At the r2SCAN level, Lu2FeGa8 in P4/mmm shows a volume per atom of 17.2 Å³/atom.

At the r2SCAN level, Y2Ni17 in R-3m shows a volume per atom of 12.3 Å³/atom.

According to PBE, KVMnH7 in C2/m has a volume per atom of 8.7 Å³/atom.

At the r2SCAN level, CoWN2 in P6_3/mmc shows a volume per atom of 9.7 Å³/atom.

According to PBE, SiBPO6 in Fdd2 has a volume per atom of 12.3 Å³/atom.

According to r2SCAN, Ca2Sc2CAs2 in I4/mmm has a volume per atom of 21.0 Å³/atom.

At the r2SCAN level, MgMn5As4 in Ima2 shows a volume per atom of 21.4 Å³/atom.

At the r2SCAN level, EuAl2Te4 in I422 shows a volume per atom of 33.1 Å³/atom.